- tetragonal Ti4Ag (space group I4/mmm): HSE lowest optical phonon at the zone centre (negative if imaginary) 103.9 cm⁻¹
- orthorhombic Ge7C3 (space group Imm2): PET-OMat-S (machine-learned potential) lowest optical phonon at the zone centre (negative if imaginary) 59.69 cm⁻¹
- rhombohedral NbCsO3 (space group R3m): r²SCAN+D3(BJ) lowest optical phonon at the zone centre (negative if imaginary) 157.6 cm⁻¹, mean electronic relative permittivity 4.435, long-wavelength refractive index (mean over directions) 2.106, birefringence (extraordinary less ordinary index) -0.186
- TiRu2 (space group Fd-3m): HISS+SOC lowest optical phonon at the zone centre (negative if imaginary) -116.0 cm⁻¹
- hexagonal Ni2La2GeSi (space group P-6m2): HSE lowest optical phonon at the zone centre (negative if imaginary) 70.60 cm⁻¹
- monoclinic Pb6S5Se (space group C2/m): SevenNet-l3i5 (machine-learned potential) lowest optical phonon at the zone centre (negative if imaginary) 19.44 cm⁻¹
- trigonal CoSrO6Br (space group P312): GGA-PBEsol lowest optical phonon at the zone centre (negative if imaginary) 124.3 cm⁻¹
- trigonal V2Au2MgBaO8 (space group P-3): HSE lowest optical phonon at the zone centre (negative if imaginary) 18.49 cm⁻¹
- cubic Ag3HfS4 (space group P-43m): HISS lowest optical phonon at the zone centre (negative if imaginary) 36.02 cm⁻¹
- trigonal Nb2SrCa3O9 (space group P-3m1): SevenNet-0+D3(BJ) (machine-learned potential) lowest optical phonon at the zone centre (negative if imaginary) -231.8 cm⁻¹
- rhombohedral CsBrF2 (space group R-3m), -1.5% equibiaxial strain in (0001): GGA-PBEsol lowest optical phonon at the zone centre (negative if imaginary) 68.58 cm⁻¹, mean electronic relative permittivity 2.793, long-wavelength refractive index (mean over directions) 1.671, birefringence (extraordinary less ordinary index) 0.223
- orthorhombic Al2GaB2N5 (space group Imm2): r²SCAN lowest optical phonon at the zone centre (negative if imaginary) 186.7 cm⁻¹
- tetragonal Sn4ZnSe5 (space group I4): PET-MAD-S 1.6 (machine-learned potential) lowest optical phonon at the zone centre (negative if imaginary) -31.79 cm⁻¹
- trigonal VSSe (space group P3m1): r²SCAN+D3(BJ) lowest optical phonon at the zone centre (negative if imaginary) 18.00 cm⁻¹
- tetragonal Ni4Sr3BaSi4 (space group I4mm), +2.25% equibiaxial strain in (100): GGA-PBEsol lowest optical phonon at the zone centre (negative if imaginary) 62.98 cm⁻¹
- chalcopyrite SnZnN2: HSE lowest optical phonon at the zone centre (negative if imaginary) 147.1 cm⁻¹
- monoclinic GaIn3P3As (space group Pm), -1.5% equibiaxial strain in (001): GGA-PBEsol lowest optical phonon at the zone centre (negative if imaginary) 51.22 cm⁻¹
- trigonal GaSb2BAs4 (space group P3m1), at the lattice parameters of GaAl2BAs4: PET-OMAD-S (machine-learned potential) lowest optical phonon at the zone centre (negative if imaginary) -45.98 cm⁻¹
- orthorhombic AgCu2Au (space group Pmmm): GGA-PBEsol lowest optical phonon at the zone centre (negative if imaginary) 81.67 cm⁻¹
- tetragonal GaCo2Sc3 (space group P4/mmm), -3.6% strain along [001], no Poisson relaxation: PET-OMat-S (machine-learned potential) lowest optical phonon at the zone centre (negative if imaginary) 99.91 cm⁻¹
- tetragonal Zn2Hg3Te5 (space group I-4m2), +2.4% [001] uniaxial strain: BEEF-vdW (remark: doubtful: the result may have an error that comes from the set-up or the analysis) lowest optical phonon at the zone centre (negative if imaginary) -59.35 cm⁻¹
- monoclinic Ni2FeTe4 (space group C2/m): PET-OMat-S (machine-learned potential) lowest optical phonon at the zone centre (negative if imaginary) 55.86 cm⁻¹
- tetragonal CdAs2 (space group I4_122), -0.75% [110] uniaxial strain: GGA-PBEsol lowest optical phonon at the zone centre (negative if imaginary) 47.22 cm⁻¹
- tetragonal Sn2Co (space group I4/mcm), -3% [110] uniaxial strain: CHGNet 0.3.0 (machine-learned potential) lowest optical phonon at the zone centre (negative if imaginary) 42.34 cm⁻¹
- tetragonal ZnAu2SiTe4 (space group I-42m): GGA-PBEsol lowest optical phonon at the zone centre (negative if imaginary) 23.52 cm⁻¹
- ScVO4 (space group Cmcm): r²SCAN lowest optical phonon at the zone centre (negative if imaginary) 141.6 cm⁻¹, mean electronic relative permittivity 4.125, long-wavelength refractive index (mean over directions) 2.031
- tetragonal Cu3SbTe4 (space group I-42m): DFT-LDA lowest optical phonon at the zone centre (negative if imaginary) 46.21 cm⁻¹
- orthorhombic MoS3 (space group Imma), -1% equibiaxial strain in (001): r²SCAN lowest optical phonon at the zone centre (negative if imaginary) -187.1 cm⁻¹
- Ta3NbCo4Ge4 (space group P-43m), +0.5% uniaxial strain along [110]: r²SCAN lowest optical phonon at the zone centre (negative if imaginary) 120.0 cm⁻¹
- ZrNiB4 (space group Cmmm): PET-OMat-S (machine-learned potential) lowest optical phonon at the zone centre (negative if imaginary) 149.3 cm⁻¹
- tetragonal CdNaPO4 (space group I-4), -1.5% equibiaxial strain in (100): GGA-PBEsol lowest optical phonon at the zone centre (negative if imaginary) 98.82 cm⁻¹, mean electronic relative permittivity 2.617, long-wavelength refractive index (mean over directions) 1.618
- orthorhombic Zn3Co6Si2Ge (space group Cmmm), +2% equibiaxial strain in (001), other strain components zero: GGA-PBEsol lowest optical phonon at the zone centre (negative if imaginary) 120.4 cm⁻¹